Calculated properties

formula; system; functional; length of the new Zr-N bond in the product [Å]; length of the new H-N bond in the product [Å]
β-Si₃N₄(0001) bearing 6.0 NH₂ groups and 6.0 NH groups per nm²; "reaction N-Zr(NMe2)3* + NH3 → N-Zr(NH2)(NMe2)2* + HNMe2 (co-reactant's ligand exchange; following N-H* + Zr(NMe2)4 → N-Zr(NMe2)3* + HNMe2; the grafted Zr is bonded to one NH and one NH2 of the surface), 1.50 nm² cell"; r2SCAN+rVV10; 2.05; 1.02